{"formula": "Sr2GaNbO6", "sg": "I4/m, tetragonal", "xc": "r2SCAN shifted to the HSE06 gap", "photon energy hν at the 1 per micron onset of direct absorption [eV]": 5.10, "computed absorption onset relative to the band gap [eV]": 0.14, "photon energy hν at the 10 per micron onset of direct absorption [eV]": 5.52, "direct optical absorption coefficient α at λ = 589 nm [per μm]": 0.00, "limiting efficiency of a 0.5-micrometre-thick solar cell based on the direct absorption spectrum [%]": 0.0}
{"formula": "Rb2TlCl3", "sg": "Immm, orthorhombic", "xc": "r2SCAN shifted to the HSE06 gap + SOC", "photon energy hν at the 1 per micron onset of direct absorption [eV]": 4.50, "computed absorption onset relative to the band gap [eV]": 0.08, "photon energy hν at the 10 per micron onset of direct absorption [eV]": 4.52, "direct optical absorption coefficient α at λ = 589 nm [per μm]": 0.00, "limiting efficiency of a 0.5-micrometre-thick solar cell based on the direct absorption spectrum [%]": 0.0}